Computed values

- PtIrGe2 [Pmn2_1], (100) surface plane, 5.5 Å thick: SevenNet-0 (machine-learned potential) surface energy 1.0 J/m²
- TaHfSi [Ima2], (010) surface plane, 12.6 Å thick: DFT (PBE) (remark: doubtful: it includes the strain energy of another functional's geometry) surface energy 3.0 J/m²
- D022 TaAl3 [I4/mmm], (100) surface, 3.8 Å film: RPBE (remark: doubtful: it includes the strain energy of another functional's geometry) surface energy 2.0 J/m²
- Al2AsSb [R3m], (11-20) surface plane, 10.6 Å thick: PET-OMAD-S (machine-learned potential) surface energy 0.6 J/m²
- LuLaN2 [P4/mmm], (110) surface plane, 12.4 Å thick: DFT (PBEsol) (remark: doubtful: it includes the strain energy of another functional's geometry) surface energy 0.6 J/m²
- TiWTa4C6 [C2/m], (010) surface plane, 14.1 Å thick: SevenNet-0 (machine-learned potential) surface energy 2.8 J/m²
- IrSbTe [Pca21], (100) surface, 12.8 Å film: DFT (PBEsol) surface energy 1.2 J/m²
- VMoN2 [P-3m1], (10-10) surface, 9.6 Å film: r²SCAN+rVV10 (remark: doubtful: it includes the strain energy of another functional's geometry) surface energy 2.6 J/m²